Calculated properties

Co2PtPd in P4/mmm, +0.5% uniaxial strain along [001] by PBEsol → DOS within ~0.2 eV of E_F 1.156 states/eV per atom, spin polarization ratio near the Fermi energy -69.90 %, largest local spin magnetic moment μ_spin 1.887 μB, orbital moment of the most magnetic element 0.100 μB, uniaxial stress σ (positive in tension) 1.090 GPa
intermetallic CoCuAl in I4mm, uniaxially strained by +1.5% along [100], zero transverse strain by WC → DOS within ~0.2 eV of E_F 0.489 states/eV per atom, mean Fermi velocity ⟨v_F⟩ 3.838 10⁵ m/s
intermetallic MnNi₆Cd in P4/mmm by PBEsol → DOS within ~0.2 eV of E_F 1.180 states/eV per atom, spin polarization ratio near the Fermi energy -18.71 %, largest local spin magnetic moment μ_spin 3.019 μB, spin-orbit-induced magnetic anisotropy energy (positive for an easy axis) 0.032 meV per atom, magnetocrystalline anisotropy energy per unit volume (positive values favor an easy axis) 0.439 MJ/m³, orbital moment of the most magnetic element 0.015 μB
intermetallic Ta₂Zn in Fmmm, +1% uniaxial deformation along [010] by r²SCAN → DOS within ~0.2 eV of E_F 0.695 states/eV per atom, mean Fermi velocity ⟨v_F⟩ 4.656 10⁵ m/s, strain energy per atom 0.981 meV per atom, uniaxial stress σ (positive in tension) 1.704 GPa
intermetallic PtNi₇ in P6̄m2, +1.5% uniaxial deformation along [112̄0] by MS-B86bl → DOS within ~0.2 eV of E_F 1.220 states/eV per atom, spin polarization ratio near the Fermi energy -71.91 %, largest local spin magnetic moment μ_spin 0.804 μB
InBNSb in P3m1 by PBEsol → DOS within ~0.2 eV of E_F 0.222 states/eV per atom
GaBiO in R-3m, on the lattice of FeBiO by GAM → DOS within ~0.2 eV of E_F 0.323 states/eV per atom
strontium aluminum germanide (Sr₃Al₂Ge₂) in Immm, ε_biax = -2.25% in the (100) plane, all other strains zero by LDA → DOS within ~0.2 eV of E_F 0.294 states/eV per atom